Computed values

Crystal  System  Method  Remark  Quadrupole coupling C_Q of ¹¹⁵In [MHz]
amorphous phase of InGaZnO4 (270 K/ps quench)  In atom (bonded to 6 O at 2.13 to 2.35 Å), defect-free, melt-quenched sample 5  HSE06 on r²SCAN geometries  such values missed their lab check, which had only other elements; a learned potential made the glass; the sign means little, as η is near 1  -99